* Ru(0001) (clean surface), reaction C2H5S* + H2 → EtSH + H* at a full inhibitor layer of ethanethiol (bound by EtSH → C2H5S* + ½ H2; 6.3 per nm²), at a gas pressure of 10 Pa, in a 1.57 nm² simulation cell: transition-state theory on rev-vdW-DF2//r²SCAN+rVV10 (remark: r2SCAN+rVV10 missed its lab check on layers' densities and losses; a lower path may exist; the loss may only thin the layer) log10 of the site-normalized net reaction rate in s⁻¹ at 150 °C, with competing channels neglected -6.4, log10 of the site-normalized net reaction rate in s⁻¹ at 250 °C, with competing channels neglected -4.5, log10 of the site-normalized net reaction rate in s⁻¹ at 350 °C, with competing channels neglected -3.2, log10 of the site-normalized net reaction rate in s⁻¹ at 450 °C, with competing channels neglected -2.3
* gas-phase ion-pair formation e⁻ + O2 → O⁺ + O⁻ + e⁻, parent molecule: oxygen: r²SCAN-D4//ωB97X-D3(BJ) (remark: not checked against measurements) thermochemical onset at 0 K 17.70 eV